Calculated properties

With HSE06, we obtain for oxygen interstitial close to the amorphous HfO₂/amorphous InGaZnO₄ interface (6.1 Å into the amorphous InGaZnO4 from interface 1, bonded to 1 In + 1 O + 1 Zn at charge 0, bonded to 3 Ga + 1 In at charge -2) (remark: one site in one model) a net spin polarization N↑ − N↓ in charge state -2 of 0.00 μB, a shortest bond length of the O atom, to Ga, charge state -2 of 1.915 angstrom and a partial charge of the oxygen atom from intrinsic atomic orbitals, charge state -2 of -0.80 e. With r2SCAN-D4//ωB97X-D3(BJ), we obtain for SiHCl₃ + CH₃SH → SiHCl₂SCH₃ + HCl (gas-phase protonolysis) an enthalpy change from reactants to products at 298 K of 28.3 kJ mol⁻¹.